Computed values

We ran r²SCAN+rVV10 on the etch step (*Si)2(*SiCl)SiCl + ClF(g) → (*Si)2SiClF + *SiCl2 (ClF breaking the Si-Si dimer bond) on Cl-Si(100) surface (2×1, 1 Cl on each dimer atom) (simulation cell of 1.18 nm²) (remark: the molecule's second half may instead land elsewhere or escape) and found that its zero-point term in the energy of reaction, referenced to the separated reactants is 0.07 eV. When the etch step F(g) → F (on the site's own Ge), with the surface's Ge-Ge parted (the first reaction of F• near the Ge-Ge back bond of (*Ge)(*GeF)GeF2; once the site has reacted with 1 F2) on Ge(110):F with one F per top Ge (surface area of 1.36 nm² per cell) is calculated with r²SCAN+rVV10, the zero-point correction to ΔE_r, infinitely separated reactants to product is 0.06 eV. When the reaction O-H* + AlBr3 → O-AlBr2* + HBr (first ligand exchange) on hydroxylated m-HfO2(-111) with 2.3 terminal and 2.3 bridging OH per nm² (in-plane supercell area of 1.31 nm²) is calculated with r²SCAN+rVV10 (remark: other bonds change too), the ZPE(separated products) − ZPE(separated reactants) is -0.09 eV.